Simulation summary

Compound, System, Method, Remark, Harmonic vibrational frequency (intensity-weighted average) [cm⁻¹]
α-cristobalite SiO₂(101) surface with 4.9 single silanol groups per nm², "band of the twist of CH2 bonded to C and Ru (mixed with the rock of CH2 bonded to C and Ru; 2 modes per cell) at the reacting site after the step O-H* + Ru(EtCp)(dmpd) → O-Ru(dmpd)* + EtCpH (dmpd = 2,4-dimethylpentadienyl), slab model with a cell area of 1.6 nm²", PBEsol, such values missed their lab check in r2SCAN+rVV10; the product may have lower forms, 820